r2SCAN predicts that one N atom replacing one O atom in a-InGaZnO₄ at a reduced density of 4.75 g/cm³ (at an O site originally bonded to Ga at 1.83 Å, Ga at 1.85 Å, Zn at 1.90 Å, Fermi level at the conduction band minimum, against ½N2 and ½O2) (remark: a learned potential made the glass; not checked against measurements, and a related check on crystals missed; one site in one model; in a larger cell the conduction band may take its electrons) has an E_form, charge state -1 of 4.55 eV.
r2SCAN gives an O atom (bonded to 1 Ga and 3 Zn; to 1 Ga and 2 Zn without the defect; 2.55 Å from the defect) at interstitial H (charge -1; as H on metal; nearest metals Zn at 1.7 Å, Zn at 1.7 Å, Zn at 2.9 Å, Ga at 3.0 Å and Zn at 3.3 Å) in amorphous In-Ga-Zn-O (In:Ga:Zn = 1:3:6) (remark: such values missed their lab check; a learned potential made the glass; usually not the lowest form at this charge; includes a lasting rearrangement of the glass; the sign means little, as η is near 1) a NQCC C_Q for ¹⁷O of 2.45 MHz and a ηQ of 0.95.
scalar-relativistic LDA predicts that an isolated neutral S–As atom pair (lowest electronic state found, head-on collision, by centre-of-mass energy) (remark: not checked against measurements) has a classical turning point at 1 eV of 1.551 Å, a classical turning point at 3 eV of 1.506 Å, a classical turning point at 10 eV of 1.395 Å, a classical turning point at 30 eV of 1.222 Å, a classical turning point at 100 eV of 0.962 Å and a classical turning point at 300 eV of 0.719 Å.
PBE0-D3(BJ) gives gaseous [ZnBr2]2 a dipole moment of the molecule, μ of 0.01 D, an energy of the highest occupied molecular orbital of -8.28 eV, a calculated ΔE_HOMO-LUMO of 6.31 eV, a zero-point vibrational energy (ZPVE) of 10.7 kJ mol⁻¹, a S° at T = 298 K of 454 J/(mol K) and a strongest IR band position (harmonic) of 327 cm-1.
r2SCAN+rVV10 with PBEsol's Born charges and ε∞ gives Sr-site-substituted SrTiO₃ in the perovskite structure (7 Ca per 8 f.u.) (one quasi-random cell, stress-free, space group Pm, pseudocubic axes a ≤ b ≤ c, single domain at 0 K and fixed strain) (remark: this method missed its lab check; a very soft mode makes the permittivity uncertain along one axis; functionals disagree over twofold along one direction; functionals disagree on how polar it is; the cell is polar, so this may be a frozen ferroelectric's response; omits the quantum motion that keeps real SrTiO3 non-polar) a smallest principal value of the zero-frequency dielectric tensor of 260, an intermediate principal component of the diagonalized static dielectric tensor of 343 and a largest principal zero-frequency dielectric constant of 770.
transition-state theory on rev-vdW-DF2//r2SCAN+rVV10 gives the reaction [C4H9O3P]H* + Hf(OtBu)4 → [C4H9O3P]Hf(OtBu)3* + tBuOH (Hf(OtBu)4 = tetrakis(tert-butoxo)hafnium) at a full inhibitor layer of butylphosphonic acid (bound by BuPO3H2 → PC4H10O3* + ½ H2; 5.4 per nm²), less one molecule per cell, on pristine Cu(111) (1.48 nm² cell, gas at 10 Pa) (remark: not checked against measurements; a chelated product may be lower; a higher saddle may lie on the way; a product has no bond to the surface, and might desorb; an unconfirmed saddle; the reference layer relaxed to a lower form; with estimated vibrations) a log10 kr (reverse reaction, kr in s⁻¹) at 250 °C of -1.3.
B3LYP-D4/C-PCM with no outer waters gives [Cu(C₂H₃O₂)(H₂O)₅]⁺ in aqueous solution (octahedral, doublet, ligand bound by 1 carboxyl O; ligand, in any protonation state: acetate) a highest normal-mode frequency (harmonic) of 3842 cm-1.
r2SCAN+rVV10 gives the band of the Ge-Cl stretch of Cl bonded to Ge (mixed with the motion of the slab's own bonds; one mode per cell) at the reacting site after the step SiH2Cl2(g) → SiH2Cl* + Cl* (at two bonded surface atoms (bare Ge and bare Ge)) on otherwise hydrogen-covered silicon (110) face (1.3 nm² cell) (remark: not checked against measurements; this method's intensities are noisy on Si and Ge, and weak ones by twofold or more; the product may have lower forms; less sure, as it couples to atoms that were held) an IR intensity per cell with the field normal to the surface of 5.6 km/mol.